DFT results

formula  symmetry  method  result
orthorhombic CeRh₂O₅  Pnma  r²SCAN  occupation n_5d per Ce atom 1.3; occupied Ce 5d band centre relative to the VBM -4.76 eV; occupation n_4f per Ce atom 0.9; occupied Ce 4f band centre relative to the VBM -2.04 eV; occupation n_4d per Rh atom 7.2; occupied Rh 4d band centre relative to the VBM -2.68 eV
InAlTe3  Cc  r2SCAN+rVV10  occupation n_5p per Te atom 4.3; occupied Te 5p band centre relative to the VBM -2.46 eV
cubic Ce₂Rh₆P  Fm-3m  r²SCAN  occupation n_3p per P atom 3.2; barycentre of the filled part of the P 3p band referenced to the Fermi energy -5.80 eV
orthorhombic La₃Ni₄Ge₂Si₂  Immm  r²SCAN  occupation n_4s per Ge atom 1.4; barycentre of the filled part of the Ge 4s band referenced to the Fermi energy -8.42 eV; occupation n_4p per Ge atom 3.1; barycentre of the filled part of the Ge 4p band referenced to the Fermi energy -2.35 eV; occupation n_3p per Si atom 3.1; barycentre of the filled part of the Si 3p band referenced to the Fermi energy -3.19 eV
CaFe4As12  Im-3  r²SCAN  occupation n_3d per Fe atom 7.0; barycentre of the filled part of the Fe 3d band referenced to the Fermi energy -1.63 eV; occupation n_4s per As atom 1.7; barycentre of the filled part of the As 4s band referenced to the Fermi energy -10.91 eV; occupation n_4p per As atom 3.4; barycentre of the filled part of the As 4p band referenced to the Fermi energy -3.44 eV
monoclinic In₂WO₆  P2/c  r²SCAN  occupation n_5s per In atom 0.5; occupied In 5s band centre relative to the VBM -5.04 eV; occupation n_5p per In atom 0.7; occupied In 5p band centre relative to the VBM -3.53 eV; occupation n_5d per W atom 3.0; occupied W 5d band centre relative to the VBM -4.40 eV
catamarcaite (Cu₆GeWS₈)  -  r²SCAN  occupation n_3p per S atom 4.7; occupied S 3p band centre relative to the VBM -4.13 eV
tetragonal La₅Ni₂Sb  I4/mcm  r²SCAN  occupation n_5d per La atom 2.3; barycentre of the filled part of the La 5d band referenced to the Fermi energy -1.70 eV; occupation n_4f per La atom 0.2; barycentre of the filled part of the La 4f band referenced to the Fermi energy -1.38 eV; occupation n_3d per Ni atom 8.8; barycentre of the filled part of the Ni 3d band referenced to the Fermi energy -1.93 eV